Computed values

SiO2 on Si0.75Ge0.25(001) biaxially strained to the Si lattice constant, Ge atom (bonded to 3 Si at 2.42 to 2.71 Å and 1 Ge at 2.44 Å; 3.5 Å from the defect's centre; 6.5 Å into the Si0.75Ge0.25 from the other interface) at a Si vacancy (charge -2; 8.9 Å into the Si0.75Ge0.25 from the interface) in a stack by PBEsol ΔSCF on HSE06 geometries (remark: atoms' shifts narrowly missed their lab check; one small model of the interface; the alloy is an ordered stand-in) → XPS binding-energy shift of Ge 2p from the same atom's defect-free value -0.86 eV, contribution of initial-state effects to the germanium 2p XPS shift compared with the same atom without the defect -0.77 eV, contribution of final-state screening to the germanium 2p XPS shift compared with the same atom without the defect -0.09 eV
HfO2 film on the Ge(001) substrate, Ge atom (bonded to 1 F at 1.82 Å and 3 Ge at 2.42 to 2.58 Å; bonded to the added F; 0.8 Å into the Ge from the interface) at a Ge dangling bond (backed by three Ge) with added F (charge 0; at the interface) in a stack by HSE06 ΔSCF (remark: atoms' shifts narrowly missed their lab check; one small model of the interface) → XPS binding-energy shift of Ge 2p from the same atom's defect-free value 0.79 eV
rutile GeO2 (P42/mnm), pair made of a missing O atom and an interstitial H atom, charge +1, atom: Ge with 5 O at 1.79 to 1.86 Å, 2.1 Å from the defect by r2SCAN ΔSCF (remark: such values missed their lab check; the H fills the vacancy) → Ge 2p core-electron binding energy shift (ΔCEBE) relative to the pristine lattice 0.52 eV, initial-state Ge 2p binding-energy shift with respect to the pristine crystal 0.62 eV, final-state contribution to the Ge 2p core-level shift relative to the perfect crystal -0.10 eV
m-ZrO2, pair made of a Ge dopant on a Zr site and a Ge dopant on a Zr site, charge 0, atom: Ge with 5 O at 1.83 to 1.95 Å, part of the defect by HSE06 ΔSCF on r2SCAN geometries (remark: such values missed their lab check) → Ge 2p core-level binding energy shift relative to substitutional Ge on the Zr site in charge state 0 0.04 eV
Ge-I, pair made of In at a substitutional site and an interstitial Li atom, at the measured lattice, charge 0, atom: Ge with 3 Ge at 2.43 to 2.46 Å, 1 In at 2.60 Å and 1 Li at 2.85 Å, 2.6 Å from the defect by r2SCAN ΔSCF (remark: such values missed their lab check; one k-point can split like atoms by about 0.3 eV) → Ge 2p core-electron binding energy shift (ΔCEBE) relative to the pristine lattice -0.31 eV, initial-state Ge 2p binding-energy shift with respect to the pristine crystal -0.27 eV, final-state contribution to the Ge 2p core-level shift relative to the perfect crystal -0.04 eV